crystal; space group; theory; volume [Å³/atom]
rhombohedral BNiO3; R-3c, #167; r2SCAN+U; 8.4